Simulation summary

compound	system	method	remark	result
a single Rh adatom at an A step (with a square microfacet), with W in every second site of its edge, of Rh(111)	-	transition-state theory on r2SCAN+rVV10 with PBEsol's prefactor	this method missed its lab check on barriers; the slab's magnetism may be an artefact; the added element's arrangement is assumed; the prefactor is assumed, and may be tenfold off	rate per path of descending the step by exchange (25 °C) 8.8e+06 s⁻¹; rate per path of descending the step by exchange (100 °C) 1.1e+08 s⁻¹; rate per path of descending the step by exchange (250 °C) 1.9e+09 s⁻¹; rate per path of descending the step by exchange (400 °C) 9.2e+09 s⁻¹
bare TiN(100) surface	reaction MoOF4 → MoOF3* + F* at a full inhibitor layer of acetic acid (bound by AcOH → C2H3O2* + ½ H2; 5.6 per nm²), simulation cell cross-section 1.78 nm²	rev-vdW-DF2//r2SCAN+rVV10	not checked against measurements; from a constrained structure, not a true saddle; its electronic state is in doubt; the adsorbed precursor is ionized, so this holds only at about one per cell; the inhibitors move aside, over an unknown barrier	activation barrier (from the adsorbed state) 1.28 eV